Simulation summary

[r2SCAN ΔSCF on r2SCAN+rVV10 geometries] gaseous tetrakis(ethylmethylamido)tin (Sn(NEtMe)4), Sn atom (bonded to 4 N), molecule in vacuo (remark: its calibration, in a metal, may not carry over): core-level Sn 3d5/2 binding energy (from the vacuum level, calibrated to one measured line) = 491.40 eV